Calculated properties

According to EV93, neutral interstitial O (Oᵢ) in Al₂Ta [Pnma] (24 atoms per supercell) has a density of states within about 0.4 eV of the Fermi energy of 0.379 states/eV per atom.
At the DFT (PBEsol) level, Mn-site Re (Re_Mn) (next to 6 Mn, 6 V and 2 W) in Mn₄WV₃ [Pmmm] (1 out of 16) shows a density of states within about 0.4 eV of the Fermi energy of 0.782 states/eV per atom.
According to HLE17, a neutral Se vacancy defect (Vac_Se) (site 1 of 3) in PtSc₆Se₅ [C2/m] (36 atoms per supercell) has a density of states within about 0.4 eV of the Fermi energy of 0.689 states/eV per atom.
At the r2SCAN meta-GGA level, a neutral Zr-on-Ti antisite defect (Zr_Ti) (site 1 of 2) in Zr₂Ti₄C₅ [R-3m] (33 atoms per supercell) shows a density of states within about 0.4 eV of the Fermi energy of 0.456 states/eV per atom.
At the HSE06 hybrid DFT level, Nb-site Sb (Sb_Nb) in NiAs-type NbS [P6₃/mmc] (1 out of 24) shows a density of states within about 0.4 eV of the Fermi energy of 0.493 states/eV per atom.
According to r2SCAN meta-GGA, Nb₅C₄N [R-3m] has a density of states within about 0.4 eV of the Fermi energy of 0.374 states/eV per atom.
At the r2SCAN meta-GGA level, a neutral Zn-on-C antisite defect (Zn_C) in ZnV₄C₂S [P-6m2] (32 atoms per supercell) shows a density of states within about 0.4 eV of the Fermi energy of 0.602 states/eV per atom.
According to r2SCAN meta-GGA, Pt₆CrSb [P4/mmm] has a density of states within about 0.4 eV of the Fermi energy of 0.856 states/eV per atom, a spin polarisation in the vicinity of the Fermi level of 44.25 % and a largest local spin magnetic moment μ_spin of 3.410 μ_B.
According to HSE06 hybrid DFT, Al₂Ag₃Sc [P6₃/mmc] has a density of states within about 0.4 eV of the Fermi energy of 0.353 states/eV per atom.
At the r2SCAN meta-GGA level, Ge-site As (As_Ge) in Al₃PdMg₃Ge₂ [P-62m] (dopant: As, 25%) shows a density of states within about 0.4 eV of the Fermi energy of 0.160 states/eV per atom.
At the r2SCAN meta-GGA level, In-site Ag (Ag_In) in In₂Cu₃PdZr₂ [P-4m2] (1 out of 8) shows a density of states within about 0.4 eV of the Fermi energy of 0.326 states/eV per atom.
At the r2SCAN+rVV10 level, NiMgSi [Pnma] shows a density of states within about 0.4 eV of the Fermi energy of 0.352 states/eV per atom.
At the HSE06 hybrid DFT level, Pb substituting for Pd in TaPd [P4/nmm] (1 in 16) shows a density of states within about 0.4 eV of the Fermi energy of 0.482 states/eV per atom.
According to AM05, a neutral Ta vacancy defect (Vac_Ta) in Ru₂WNbTa₂ [Cmmm] (24 atoms per supercell) has a density of states within about 0.4 eV of the Fermi energy of 0.512 states/eV per atom.
At the r2SCAN meta-GGA level, GaCu₈Y₃ [Cm] shows a density of states within about 0.4 eV of the Fermi energy of 0.508 states/eV per atom.
At the DFT-LDA level, Cr₂C [I4/mcm] shows a density of states within about 0.4 eV of the Fermi energy of 0.893 states/eV per atom.
According to WC, In-site Sn (Sn_In) in In₂AuSc₃ [P4/mmm] (1 out of 8) has a density of states within about 0.4 eV of the Fermi energy of 0.874 states/eV per atom.
At the HISS level, AuSnSb [F-43m] (remark: doubtful) shows a density of states within about 0.4 eV of the Fermi energy of 0.398 states/eV per atom.
According to optB88-vdW, W₂TaS₅Se [Cm] has a density of states within about 0.4 eV of the Fermi energy of 0.388 states/eV per atom.
According to GAM, Cu3SbS4 [Fmm2] has a density of states within about 0.4 eV of the Fermi energy of 0.256 states/eV per atom.
At the HSE06 hybrid DFT level, a neutral In self-interstitial (Inᵢ) in In₂Sr₈P [P-1] (33 atoms per supercell) shows a density of states within about 0.4 eV of the Fermi energy of 0.651 states/eV per atom.
According to BEEF-vdW, CdZn₂Ru₆La₆ [Immm] has a density of states within about 0.4 eV of the Fermi energy of 0.818 states/eV per atom.
At the MS-B86bl level, Ru substituting for Ti (7-fold site) in Ti5Se4 [I4/m] (1 in 15) shows a density of states within about 0.4 eV of the Fermi energy of 0.669 states/eV per atom.
At the HSE12s level, Rh₃Nb₁₃ [Amm2] shows a density of states within about 0.4 eV of the Fermi energy of 0.663 states/eV per atom.